DFT results

CaLaPt₈B₂ (space group P6/mmm, #191) by r2SCAN -> DOS at the Fermi level (SOC included) 0.31 per eV per atom, cohesive energy with SOC 5.78 eV/atom
Cs₃Y₂PaS₆ (space group C2/m, #12) by r2SCAN+rVV10 -> DOS at the Fermi level (SOC included) 0.46 per eV per atom
Ra₄PBr₄ (space group C2/m, #12) by r2SCAN+rVV10 -> DOS at the Fermi level (SOC included) 0.38 per eV per atom
Pt₂ZnIn₂ (space group Immm, #71) by r2SCAN -> DOS at the Fermi level (SOC included) 0.32 per eV per atom
La₂Zn₇Sn (space group P-4m2, #115) by r2SCAN -> DOS at the Fermi level (SOC included) 0.41 per eV per atom
FeIr2 (space group Cm) by r2SCAN -> DOS at the Fermi level (SOC included) 0.70 per eV per atom, cohesive energy with SOC 5.90 eV/atom
V₂IrPd (space group P4/mmm, #123) by r2SCAN -> DOS at the Fermi level (SOC included) 0.74 per eV per atom
BaMg12Au6 (space group R-3m) by r2SCAN -> DOS at the Fermi level (SOC included) 0.37 per eV per atom
Hf₂MoAu (space group P4/mmm, #123) by r2SCAN -> DOS at the Fermi level (SOC included) 0.73 per eV per atom
Ba₂AuZn₃Ga₄ (space group P-4m2, #115) by r2SCAN -> DOS at the Fermi level (SOC included) 0.46 per eV per atom
Ta₃Fe₇NiPt (space group P3m1, #156) by r2SCAN -> DOS at the Fermi level (SOC included) 0.99 per eV per atom, cohesive energy with SOC 5.51 eV/atom
Cs₅Au₃F (space group I4/mcm, #140) by r2SCAN -> DOS at the Fermi level (SOC included) 0.57 per eV per atom
PtCu2Zn (space group I-4m2) by r2SCAN -> DOS at the Fermi level (SOC included) 0.26 per eV per atom, cohesive energy with SOC 3.90 eV/atom
YbFe₅P₃ (space group Pnma, #62) by r2SCAN -> DOS at the Fermi level (SOC included) 0.63 per eV per atom
BaSr₄Al₅Sn (space group P-6m2, #187) by r2SCAN -> DOS at the Fermi level (SOC included) 0.37 per eV per atom
HfZrFeGe₂ (space group C2/m, #12) by r2SCAN -> DOS at the Fermi level (SOC included) 0.41 per eV per atom